HSE06 ΔSCF on r2SCAN+rVV10 geometries run on bare, unpassivated (100) MgO, surface Mg atom (bonded to 5 O; 2.2 Å below the adsorbate-free surface's top heavy atom) beside intact adsorbed TiCl4, surface coverage 0.71 nm⁻² (remark: its lab check passed, but had no case like this; its calibration, in a metal, may not carry over; a bond of the surface opens) finished: core-level Mg 2p3/2 binding energy (from the vacuum level of the adsorbate-free surface, calibrated to one measured line) = 53.64 eV
CCSD(T)//ωB97X-D3(BJ) run on the gas-phase dissociative electron attachment e⁻ + MoO2Cl(OH) → MoO2Cl + OH⁻ (remark: not checked against measurements; some of this molecule's thresholds have a large triples correction) finished: thermochemical threshold energy at 0 K = 2.81 eV